First-principles data

B2GP-PLYP-D3(BJ)//ωB97X-D3(BJ) predicts that the gas-phase dissociative electron attachment e⁻ + SnMe3Br → SnMe2Br⁻ + CH3 (remark: not checked against measurements) has a thermodynamic threshold energy at 0 K of 0.48 eV.
r2SCAN-D4//ωB97X-D3(BJ) gives the gas-phase dissociative ionization e⁻ + TaCl5(AsH3) → TaCl4(AsH3) + Cl⁺ + 2 e⁻ (remark: not checked against measurements) a thermodynamic threshold energy at 0 K of 16.84 eV.
B2GP-PLYP-D3(BJ)//ωB97X-D3(BJ) gives the gas-phase ion-pair formation e⁻ + InMe(SiMe3) → InMe⁻ + SiMe3⁺ + e⁻ (remark: not checked against measurements) a thermodynamic threshold energy at 0 K of 7.14 eV.
B2GP-PLYP-D3(BJ)//ωB97X-D3(BJ) predicts that the gas-phase dissociative ionization e⁻ + InMe(OMe)2 → InMe(OMe) + OCH3⁺ (rearranged) + 2 e⁻ (remark: not checked against measurements) has a thermodynamic threshold energy at 0 K of 10.25 eV.
r2SCAN-D4//ωB97X-D3(BJ) predicts that the gas-phase ion-pair formation e⁻ + AlEt → Al⁺ + C2H5⁻ + e⁻ (remark: not checked against measurements) has a thermodynamic threshold energy at 0 K of 9.08 eV.
B2GP-PLYP-D3(BJ)//ωB97X-D3(BJ) predicts that the gas-phase dissociative electron attachment e⁻ + TaF5(OMe2) → TaF4(OMe2) + F⁻ (remark: not checked against measurements) has a thermodynamic threshold energy at 0 K of 3.01 eV.
ωB97M-V//ωB97X-D3(BJ) gives the gas-phase dissociative ionization e⁻ + Si(OH)(OMe)2 → Si(OMe)2 + OH⁺ + 2 e⁻ (remark: not checked against measurements) a thermodynamic threshold energy at 0 K of 16.17 eV.
PBE0-D3(BJ)//ωB97X-D3(BJ) gives the reaction Ir(CO)(PF3)(g) + e⁻ → Ir(PF3)⁻(g) + CO⁺(g) + e⁻ (remark: not checked against measurements; includes a large, rough spin-orbit shift; a ground state's spin is unsure) a thermodynamic threshold energy at 0 K of 15.00 eV.
CCSD(T)//ωB97X-D3(BJ) predicts that the gas-phase dissociative ionization e⁻ + RuMe2 → RuMe⁺ + CH3 + 2 e⁻ (remark: not checked against measurements; a ground state's spin is unsure) has a thermodynamic threshold energy at 0 K of 9.75 eV.
B2GP-PLYP-D3(BJ)//ωB97X-D3(BJ) gives the gas-phase dissociative electron attachment e⁻ + InMe3(PMe3) → InMe3⁻ + PMe3 (remark: not checked against measurements) a thermodynamic threshold energy at 0 K of 0.61 eV.
ωB97M-V//ωB97X-D3(BJ) predicts that dissociative electron capture by gaseous IrI3 to give IrI2 + I⁻ (remark: not checked against measurements; a ground state's spin is unsure) has a thermodynamic threshold energy at 0 K of -1.73 eV.
r2SCAN-D4//ωB97X-D3(BJ) predicts that the electron-induced dipolar dissociation of gaseous AsHF2 into F⁻ and AsHF⁺ (remark: not checked against measurements) has a thermodynamic threshold energy at 0 K of 10.72 eV.
r2SCAN-D4//ωB97X-D3(BJ) gives the gas-phase dissociative electron attachment e⁻ + SnMe(NH2)3 → Sn(NH2)3⁻ + CH3 (remark: not checked against measurements) a thermodynamic threshold energy at 0 K of 0.57 eV.
PBE0-D3(BJ)//ωB97X-D3(BJ) predicts that the gas-phase dissociative ionization e⁻ + SnH(NH2)2 → SnH(NH2) + NH2⁺ + 2 e⁻ (remark: not checked against measurements) has a thermodynamic threshold energy at 0 K of 12.69 eV.
B2GP-PLYP-D3(BJ)//ωB97X-D3(BJ) predicts that the gas-phase dissociative ionization e⁻ + SiMe3(CF3) → SiMe2(CF3)⁺ + CH3 + 2 e⁻ (remark: not checked against measurements) has a thermodynamic threshold energy at 0 K of 11.16 eV.
r2SCAN-D4//ωB97X-D3(BJ) predicts that the electron-induced dipolar dissociation of gaseous SbF3 into F⁻ and SbF2⁺ (remark: not checked against measurements) has a thermodynamic threshold energy at 0 K of 10.39 eV.
r2SCAN-D4//ωB97X-D3(BJ) predicts that the gas-phase dissociative electron attachment e⁻ + Si(NMe2) → Si⁻ + NMe2 (remark: not checked against measurements) has a thermodynamic threshold energy at 0 K of 2.27 eV.
CCSD(T)//ωB97X-D3(BJ) gives FeO(OH)⁻ formation through loss of neutral OH in DEA to gaseous FeO(OH)2 (remark: not checked against measurements; some of this molecule's thresholds have a large triples correction) a thermodynamic threshold energy at 0 K of 1.05 eV.
PBE0-D3(BJ)//ωB97X-D3(BJ) predicts that the gas-phase ion-pair formation e⁻ + TaCl5(thf) → TaCl4(thf)⁺ + Cl⁻ + e⁻ (thf: tetrahydrofuran) (remark: not checked against measurements) has a thermodynamic threshold energy at 0 K of 6.57 eV.
CCSD(T)//ωB97X-D3(BJ) predicts that the gas-phase dissociative ionization e⁻ + AlMe3(NH3) → AlMe2(NH3) + CH3⁺ + 2 e⁻ (remark: not checked against measurements) has a thermodynamic threshold energy at 0 K of 13.47 eV.
r2SCAN-D4//ωB97X-D3(BJ) predicts that the gas-phase dissociative electron attachment e⁻ + GeHMe2Cl → GeMe2Cl + H⁻ (remark: not checked against measurements) has a thermodynamic threshold energy at 0 K of 2.72 eV.
ωB97M-V//ωB97X-D3(BJ) gives the electron-induced dipolar dissociation of gaseous GeH2(PH3) into H⁻ and GeH(PH3)⁺ (remark: not checked against measurements) a thermodynamic threshold energy at 0 K of 8.84 eV.
CCSD(T)//ωB97X-D3(BJ) gives the gas-phase dissociative electron attachment e⁻ + VF → V⁻ + F (remark: not checked against measurements) a thermodynamic threshold energy at 0 K of 5.19 eV.
B2GP-PLYP-D3(BJ)//ωB97X-D3(BJ) predicts that the gas-phase dissociative electron attachment e⁻ + SbCl2(OEt) → SbCl2⁻ + OEt (remark: not checked against measurements; a ground state's spin is unsure; a structure keeps a stray imaginary mode) has a thermodynamic threshold energy at 0 K of 1.35 eV.
B2GP-PLYP-D3(BJ)//ωB97X-D3(BJ) predicts that the reaction GaCl2I(g) + e⁻ → GaCl2⁺(g) + I(g) + 2e⁻ (remark: not checked against measurements) has a thermodynamic threshold energy at 0 K of 11.05 eV.
CCSD(T)//ωB97X-D3(BJ) predicts that the gas-phase dissociative ionization e⁻ + HMe-amd → CH3NCCH3 + NHMe⁺ (rearranged) + 2 e⁻ (parent molecule: N,N'-dimethylacetamidine) has a thermodynamic threshold energy at 0 K of 9.84 eV.
r2SCAN-D4//ωB97X-D3(BJ) gives the gas-phase dissociative electron attachment e⁻ + HfCp2(NH2) → HfCp2⁻ + NH2 (remark: not checked against measurements) a thermodynamic threshold energy at 0 K of 4.05 eV.
B2GP-PLYP-D3(BJ)//ωB97X-D3(BJ) gives the gas-phase ion-pair formation e⁻ + B(NHMe)3 → B(NHMe)2⁺ + NHMe⁻ + e⁻ (remark: not checked against measurements) a thermodynamic threshold energy at 0 K of 9.95 eV.
PBE0-D3(BJ)//ωB97X-D3(BJ) predicts that the gas-phase dissociative ionization e⁻ + MoCp2Cl2 → MoCp2Cl + Cl⁺ + 2 e⁻ (remark: not checked against measurements) has a thermodynamic threshold energy at 0 K of 15.84 eV.
B2GP-PLYP-D3(BJ)//ωB97X-D3(BJ) gives the gas-phase dissociative ionization e⁻ + HfF4(SMe2) → HfF3(SMe2) + F⁺ + 2 e⁻ (remark: not checked against measurements) a thermodynamic threshold energy at 0 K of 24.40 eV.
ωB97M-V//ωB97X-D3(BJ) predicts that the gas-phase dissociative electron attachment e⁻ + AcOtBu → OtBu + CH3CO⁻ (parent molecule: tert-butyl acetate) (remark: not checked against measurements) has a thermodynamic threshold energy at 0 K of 3.80 eV.
CCSD(T)//ωB97X-D3(BJ) gives the gas-phase dissociative electron attachment e⁻ + Se(SiMe3)F → Se(SiMe3)⁻ + F (remark: not checked against measurements) a thermodynamic threshold energy at 0 K of 0.81 eV.